Simulation summary

Formula, Space group, System, Method, Remark, Result
wurtzite GaN, P63mc, "Ge–Fe defect pair (GeGa–FeGa), charge 0, spin 2, about C1 symmetry, nucleus: Ga with 4 N at 1.92 to 1.96 Å, 3.15 Å from the atom with the most spin, the lower in isotropic coupling's size of 2 such", r2SCAN on HSE06 geometries, -, ⁶⁹Ga nuclear quadrupole coupling eQV_zz/h -8.41 MHz; site spin magnetisation (Voronoi-cell integration) 0.010 electrons
wurtzite BeO, -, K at an interstitial site (K_i), DFT-r2SCAN, this charge state isn't settled, "nearest-neighbour distance dNN of K (neighbour: O), charge -1 2.10 Å"